Simulation summary

Task: estimate the RPBE//r²SCAN+rVV10 result for initially bare 4H-SiC(11-20), after adsorbing 3.7 H per nm² (1.07 nm² cell) (remark: r2SCAN+rVV10 missed its lab check on level shifts).
Answer: vacuum level shift relative to the unmodified surface, referenced to the electrostatic potential deep in the slab -0.30 eV